Within optB86b-vdW, Bi₂In₂Se₃Te₂ (R3̄m) is found to have a calculated density of 6.66 g cm⁻³ and a total density of states (TDOS) at EF of 0.01 per eV per atom.
Within HSE, Cl₂Zn (P4₂/nmc) is found to have a calculated minimum direct band gap of 5.31 eV.
Within r²SCAN, Sr2Ca3Ge3 (I4cm) is found to have a majority-minus-minority spin polarisation of the current of 0.0 %, a minimum plasma energy ħω_p over all directions of 0.45 eV, a max. eigenvalue of the ωp tensor of 0.48 eV, a resistivity–mean free path product of 522.0 10⁻¹⁶ Ω m², a resistivity × electron MFP, best axis of 496.1 10⁻¹⁶ Ω m² and a resistivity scaling figure of merit ρ0 × λ (worst axis) of 536.0 10⁻¹⁶ Ω m².
Ge₂LaLi (Pnma) was studied in r²SCAN, where its calculated density equals 5.58 g cm⁻³, its energy above the convex hull of competing phases equals -67 meV atom⁻¹, its E_coh equals 4.10 eV/atom and its total density of states (TDOS) at EF equals 0.25 per eV per atom.